DFT results

r2SCAN gives the 10 O atoms (those within 4 Å of the defect) at interstitial H (charge -1; as H on metal; nearest metals In at 1.8 Å, In at 1.9 Å, Zn at 2.7 Å, Zn at 3.4 Å and In at 3.4 Å) in amorphous mixed oxide of indium, gallium and zinc in the atomic proportions 5:1:3 (remark: not checked against measurements; a learned potential made the glass; usually not the lowest form at this charge; includes a lasting rearrangement of the glass; without the cell's charged background, about 0.2 eV higher per unit of positive charge) an average initial-state O 1s BE shift vs. the same atoms in the defect-free cell of -0.07 eV.
RPBE//rev-vdW-DF2 gives CH$_3$CHOH on Ru(0001) precovered with C7H11 (2,4-dimethylpentadienyl) at 1.3 per nm² (1.59 nm² cell, dmpd: 2,4-dimethylpentadienyl) (remark: the same calculation in rev-vdW-DF2 missed its lab check on clean surfaces) a formation energy w.r.t. CH$_4$(g) + H$_2$O(g) + H$_2$(g) of 2.65 eV.